Calculated properties

Ag<sub>6</sub>InSn in P4/mmm, -2% uniaxial strain along [001]
functional: PBEsol
density of electronic states g(E) within roughly 0.2 eV on either side of the Fermi level: 0.300 states/eV per atom
total energy per atom referenced to zero strain: 0.886 meV atom⁻¹
uniaxial stress σ (positive in tension): -0.614 GPa

TiNbN2 in P4/mmm, +4.5% shear strain between [110] and [001]
functional: PBE
density of electronic states g(E) within roughly 0.2 eV on either side of the Fermi level: 0.464 states/eV per atom
average band velocity magnitude at E<sub>F</sub>: 7.573 10⁵ m/s

Mn<sub>6</sub>InSb in P-6m2, spins ferromagnetic
functional: PW91
density of electronic states g(E) within roughly 0.2 eV on either side of the Fermi level: 0.859 states/eV per atom
spin polarization ratio near the Fermi energy: -3.01 %
largest atomic spin magnetic moment: 1.727 μ_B

Pb2FeSnO6 in P4/mmm
functional: LDA
remark: doubtful
density of electronic states g(E) within roughly 0.2 eV on either side of the Fermi level: 0.105 states/eV per atom
spin polarization ratio near the Fermi energy: -17.15 %

BaGe in Cmcm
functional: PBEsol
density of electronic states g(E) within roughly 0.2 eV on either side of the Fermi level: 0.356 states/eV per atom

PtNiGa<sub>2</sub> in P4/mmm
functional: PBE
density of electronic states g(E) within roughly 0.2 eV on either side of the Fermi level: 0.456 states/eV per atom
average band velocity magnitude at E<sub>F</sub>: 6.359 10⁵ m/s

HfTa<sub>4</sub>C<sub>5</sub> in Immm, +0.5% uniaxial strain along [001]
functional: PBEsol
density of electronic states g(E) within roughly 0.2 eV on either side of the Fermi level: 0.269 states/eV per atom

Pt<sub>4</sub>Pd<sub>2</sub>Si<sub>3</sub> in Amm2
functional: r2SCAN
density of electronic states g(E) within roughly 0.2 eV on either side of the Fermi level: 0.219 states/eV per atom

Be2RuPt in P4/mmm, at 6 GPa
functional: PBEsol
density of electronic states g(E) within roughly 0.2 eV on either side of the Fermi level: 0.572 states/eV per atom
average band velocity magnitude at E<sub>F</sub>: 5.103 10⁵ m/s

Sn<sub>5</sub>Si<sub>3</sub> in P3m1
functional: RPBE
density of electronic states g(E) within roughly 0.2 eV on either side of the Fermi level: 0.144 states/eV per atom

AgCu<sub>4</sub>Al<sub>5</sub> in C2/m
functional: PBE
density of electronic states g(E) within roughly 0.2 eV on either side of the Fermi level: 0.216 states/eV per atom

rock-salt HfN in Fm-3m
functional: rSCAN
density of electronic states g(E) within roughly 0.2 eV on either side of the Fermi level: 0.285 states/eV per atom
average band velocity magnitude at E<sub>F</sub>: 11.45 10⁵ m/s

VO<sub>2</sub> in P4<sub>2</sub>/mnm, on the lattice of SnO2
functional: PBEsol
density of electronic states g(E) within roughly 0.2 eV on either side of the Fermi level: 1.086 states/eV per atom
spin polarization ratio near the Fermi energy: 100 %
largest atomic spin magnetic moment: 1.191 μ_B

W4VN5 in I4/m
functional: r2SCAN
density of electronic states g(E) within roughly 0.2 eV on either side of the Fermi level: 0.438 states/eV per atom
spin polarization ratio near the Fermi energy: 54.85 %
largest atomic spin magnetic moment: 2.053 μ_B

CoPt<sub>2</sub>Al in R3m, on the lattice of CoPt2Ni
functional: rSCAN
density of electronic states g(E) within roughly 0.2 eV on either side of the Fermi level: 0.542 states/eV per atom
average band velocity magnitude at E<sub>F</sub>: 5.017 10⁵ m/s
spin polarization ratio near the Fermi energy: -12.00 %
largest atomic spin magnetic moment: 1.608 μ_B

TaSbCl in P3m1, at 8 GPa
functional: vdW-DF-cx
density of electronic states g(E) within roughly 0.2 eV on either side of the Fermi level: 0.423 states/eV per atom
average band velocity magnitude at E<sub>F</sub>: 5.619 10⁵ m/s